Computed values

W2S3Se [Pc], neutral W interstitial, 48-atom cell | r²SCAN+D3(BJ) | max. displacement of host atoms: 0.187 Å
Nb3W3Mo2 [Immm, no. 71], neutral nitrogen interstitial defect, supercell size: 32 atoms | r2SCAN | max. displacement of host atoms: 0.311 Å
HfTa2C2 [Immm, no. 71], neutral carbon self-interstitial, supercell size: 35 atoms | r2SCAN | max. displacement of host atoms: 0.121 Å
In3Ga3P4Sb2 [P1], neutral Sb interstitial, 36-atom cell | r2SCAN | max. displacement of host atoms: 1.833 Å
PdNiIn2Bi [P3m1, no. 156], neutral nickel self-interstitial, supercell size: 30 atoms | r2SCAN | max. displacement of host atoms: 0.242 Å
La2CdZnAs2O2 [P-4m2], neutral As-on-Zn antisite, 32-atom cell | r2SCAN | max. displacement of host atoms: 0.204 Å
GaAl5As6 [Pmm2, no. 25], neutral hydrogen interstitial defect, supercell size: 24 atoms | PBEsol | max. displacement of host atoms: 0.523 Å
Ag3SeF2 [Immm, no. 71], neutral helium interstitial defect, supercell size: 30 atoms | PBEsol | max. displacement of host atoms: 0.836 Å
GeSiC [Cm, no. 8], neutral carbon vacancy (site 1 of 2), supercell size: 36 atoms | r2SCAN | max. displacement of host atoms: 1.464 Å
PdCu [R-3m, no. 166], neutral carbon interstitial defect, supercell size: 32 atoms | r2SCAN | max. displacement of host atoms: 0.105 Å
BaRh2Si9 [P-1], neutral H interstitial, 48-atom cell | r2SCAN | max. displacement of host atoms: 0.225 Å
In3AlAs4 [R3m], neutral As interstitial, 48-atom cell | r2SCAN | max. displacement of host atoms: 1.251 Å